Calculated properties

Formula; Symmetry; Case; Functional; Remark; Formation energy [eV]; observed
monoclinic Hf2SSe2Te; Pm, No. 6; neutral selenium vacancy (site 1 of 2), 24-atom host supercell, chemical potentials taken from the elemental phases; PET-OMAD-S (machine-learned potential); doubtful: it includes the strain energy of another functional's geometry; 2.79; -
rock salt CdS; -; neutral sulfur vacancy, 32-atom simulation cell, S-rich chemical potentials; PBEsol; -; 2.20; -
AgAl6; C2/m; neutral Al vacancy (next to 1 Ag and 11 Al), 28-atom cell, Al-rich; AM05; doubtful: it includes the strain energy of another functional's geometry; 0.90; -
hexagonal Ta3SnS6; P63/mcm, No. 193; neutral tin-on-sulfur antisite defect, 40-atom host supercell, chemical potentials taken from the elemental phases; PBEsol; -; 3.33; -
monoclinic SnGe4SeTe4; Cm, No. 8; neutral tin-on-germanium antisite defect (site 1 of 4), 30-atom host supercell, chemical potentials taken from the elemental phases; MACE-MPA-0 (machine-learned potential); doubtful: it includes the strain energy of another functional's geometry; -0.23; -
rhombohedral Ta2VB6; R-3m, No. 166; neutral interstitial boron, 36-atom host supercell, chemical potentials taken from the elemental phases; r2SCAN+SOC; doubtful: it includes the strain energy of another functional's geometry; 5.70; -
Mg2TiGeO6; R3; neutral Mg-on-Ti antisite, 40-atom cell, from the pure elements; MACE-MPA-0 (machine-learned potential); -; 5.41; -
trigonal TiSSe; P-3m1, No. 164; neutral titanium vacancy (next to 6 S), 24-atom host supercell, chemical potentials taken from the elemental phases; PET-MAD-S 1.6 (machine-learned potential); doubtful: it includes the strain energy of another functional's geometry; 8.19; -
WMo2Si6; C222; neutral W vacancy, 36-atom cell, from the pure elements; PBE; doubtful: it includes the strain energy of another functional's geometry; 2.36; -
tetragonal AlCu; P4/mmm, No. 123; neutral copper-on-aluminum antisite defect, 32-atom simulation cell, Cu-rich chemical potentials; revPBE; doubtful: it includes the strain energy of another functional's geometry; -0.84; -
diamond cubic Si; -; neutral single vacancy, 32-atom host supercell, chemical potentials taken from the elemental phases; SevenNet-0 (machine-learned potential); -; 2.17; Si (Fd-3m): vacancy formation energy 3.6 eV (EPR)
monoclinic Pt2SSe3; Pm, No. 6; neutral selenium vacancy (site 3 of 3), 24-atom host supercell, chemical potentials taken from the elemental phases; vdW-DF-C09; doubtful: it includes the strain energy of another functional's geometry; 2.03; -
tetragonal Zr2GeSiO8; I-4, No. 82; neutral oxygen vacancy (next to 1 Ge), 24-atom host supercell, chemical potentials taken from the elemental phases; RPBE; doubtful: it includes the strain energy of another functional's geometry; 3.25; -
beta-Ge3N4; -; neutral hydrogen interstitial, 28-atom simulation cell, N-rich chemical potentials; r2SCAN+D3(BJ); doubtful: it includes the strain energy of another functional's geometry; 1.94; -
rhombohedral CdHgS2; R3m, No. 160; neutral cadmium vacancy, 28-atom host supercell, chemical potentials taken from the elemental phases; SevenNet-0 (machine-learned potential); -; 3.11; -
D023 ZrAl3; -; neutral aluminum vacancy (site 2 of 3), 40-atom simulation cell, Al-rich chemical potentials; PET-MAD-S 1.6 (machine-learned potential); -; 2.15; -